First-principles data

TlY2BiO7 (P-1, triclinic) by r2SCAN meta-GGA => calculated electronic band gap 1.74 eV
TaWB2 (P21/m, monoclinic) by r2SCAN meta-GGA => crystal density 14.91 g cm⁻³, formation energy ΔE_cp relative to the most competing phases -3 meV atom⁻¹, cohesive energy E_c 7.72 eV per atom, Fermi-level density of states 0.32 per eV per atom
IrPt3Sb4 (P-3m1), (10-10) surface, slab: large by RPBE => adsorption energy of atomic hydrogen at the GGA-RPBE level -0.18 eV, adsorption energy of atomic sulfur at the GGA-RPBE level -0.11 eV, RPBE adsorption energy difference E_ads(H) − E_ads(S) -0.07 eV
Ru2HfSi (Fm-3m, cubic) by HSE06 hybrid DFT => calculated electronic band gap 0.85 eV